{"formula": "ordered Ba0.5Sr1.5MgSb1.5As0.5", "sg": "No. 8", "xc": "r²SCAN", "static permittivity": 15}
{"formula": "Sr2PbGeO4", "sg": "Pmm2", "xc": "GGA-PBEsol", "remark": "doubtful", "static permittivity": 9}
{"formula": "CsAcTe2", "sg": "No. 194", "xc": "GGA-PBEsol", "static permittivity": 12}
{"formula": "cesium hexabromoniobate(V)", "sg": "No. 166", "case": "same cell size and shape as CsNbCl6", "xc": "r²SCAN", "static permittivity": 13}
{"formula": "Ca2MgO3", "sg": "No. 164", "xc": "DFT-LDA", "static permittivity": 14}
{"formula": "NaLiZnS2", "sg": "No. 156", "xc": "GGA-PBEsol", "static permittivity": 9}
{"formula": "orthorhombic copper zinc silicon sulfide", "xc": "r²SCAN", "static permittivity": 9}
{"formula": "MgCaO2", "sg": "No. 166", "xc": "r²SCAN", "static permittivity": 13}